First-principles data

Formula  System  Theory  Remark  Result
the aqueous cleavage of the Ge-O bond of GeF3-OSiH3 (a cluster model of SiGe's oxide) by HCl  3 further explicit waters, etchant at 1 mol/L, its parts already together, associative path  ωB97M-V/SMD//B3LYP-D4  this method missed its lab check  electronic energy of the fourth transition state relative to the separated reactants (H transfer) -85.8 kJ/mol; electronic energy of the fourth intermediate relative to the separated reactants (adduct) -85.0 kJ/mol; electronic energy of the fifth transition state relative to the separated reactants (Ge-O breaks) -64.8 kJ/mol; electronic energy of the product complex relative to the separated reactants -104.5 kJ/mol
cleavage of the Nb–O bond by H2O2 (O–O bond retained) in water for the NbO(OH)2-ONbO(OH)2 cluster model of Nb2O5  3 further explicit waters, etchant at 1 mol/L, a path on which the metal first binds the new group  ωB97M-V/SMD//B3LYP-D4  this method missed its lab check; no saddle was found, so a constrained structure stands in for it; includes the metal's uptake of water; the metal may hold too few waters; forms with a further bridge, which can be much lower, were left out  electronic energy of the fourth transition state relative to the separated reactants (Nb-O breaks) -76.7 kJ/mol